Calculated properties

formula  space group  case  method  largest spin moment on one atom [μB]
CuMg3O4  R-3m  on the lattice of CdMg3O4  HSE  0.629